trigonal CaO₆TeZr (P312) by BEEF-vdW -> theoretical smallest valence-to-conduction band gap at the same k-point 2.874 eV